Simulation summary

the gas-phase reaction [Hf(OEt)4]2 → 2 Hf(OEt)4 by a collision-limit estimate on PBE0-D3(BJ) (remark: not checked against measurements) => log10 of an upper bound on the high-pressure rate constant in s⁻¹ at 200 °C 7.6, log10 of an upper bound on the high-pressure rate constant in s⁻¹ at 300 °C 10.5, log10 of an upper bound on the high-pressure rate constant in s⁻¹ at 400 °C 12.4